[r2SCAN shifted to the HSE06 gap] RbMgGaF6 [Imma]: onset of direct absorption at 1 per μm = 8.37 eV, calculated onset above band gap = 0.40 eV, onset of direct absorption at 10 per μm = 9.33 eV, direct absorption at 589 nm = 0.00 per μm, efficiency of an ideal solar cell 0.5 μm thick by direct absorption = 0.0 %
[DFT (r2SCAN)] YNiRuSi2 [I-4m2], 99Ru Mössbauer spectrum: isomer shift against Ru metal (Ru) = -0.23 mm/s, quadrupole coupling (Ru) = -0.30 mm/s, field gradient Vzz (Ru) = -3.84 ×10²¹ V/m², field gradient's asymmetry (Ru) = 0.00
[DFT (r2SCAN)] stannite Cu2HgGeS4: electrons per atom (filled shells, Cu 3d) = 9.7, band centre from the valence band top (filled shells, Cu 3d) = -1.87 eV, electrons per atom (filled shells, Hg 5d) = 10, band centre from the valence band top (filled shells, Hg 5d) = -7.36 eV, electrons per atom (filled shells, Ge 4s) = 1.3, band centre from the valence band top (filled shells, Ge 4s) = -10.90 eV
[DFT (r2SCAN)] ordered Ba0.25Ca0.75Mg2 [R3m]: plasma frequency = 3.47 eV, rms Fermi velocity = 4.22 ×10⁵ m/s, resistivity times mean free path = 19.4 ×10⁻¹⁶ Ω m², lowest plasma frequency = 3.40 eV, highest plasma frequency = 3.51 eV, resistivity times mean free path along best axis = 18.9 ×10⁻¹⁶ Ω m²
[DFT (r2SCAN)] Rb2O2H2SeCl4 [Cmc2_1]: energy of formation = -1.34 eV/atom
[DFT (r2SCAN)] Ba2Ga3Si2 [C2/m]: colour CIELAB (L*) = 76, colour CIELAB (a*) = 0.00, colour CIELAB (b*) = -4, colour CIELAB (C*) = 4
[DFT (r2SCAN)] Ca2CuZn6 [P-3m1]: mean Bader charge (Ca) = 1.35 e, mean Bader charge (Cu) = -0.63 e, mean Bader charge (Zn) = -0.34 e
[DFT (r2SCAN)] Ca5P4 [Cmce]: mean Bader charge (Ca) = 1.41 e, mean Bader charge (P) = -1.76 e
[r2SCAN+rVV10] Tl3MgIn3Br8 [R-3m]: energy above hull = 73 meV/atom, cohesive energy = 2.86 eV/atom, density = 4.88 g/cm³, formation energy with spin-orbit coupling = -0.914 eV/atom
[DFT (r2SCAN)] CaCo6P4 [P-6m2]: resistivity times mean free path along worst axis = 75.5 ×10⁻¹⁶ Ω m²
[DFT (r2SCAN)] Zr4C2Bi [R-3m]: net moment = 0.07 μB/atom
[DFT (r2SCAN)] La8ZnGa2 [C2/m]: elastic constant (C11) = 51.4 GPa, elastic constant (C12) = 16.8 GPa, elastic constant (C13) = 28.3 GPa, elastic constant (C22) = 56.4 GPa, elastic constant (C23) = 36.7 GPa, elastic constant (C33) = 47.8 GPa